Computed values

ZrNbSb [Pnma, orthorhombic] / HSE06 hybrid DFT / density of states within about 0.4 eV of the Fermi level 0.379 states/eV per atom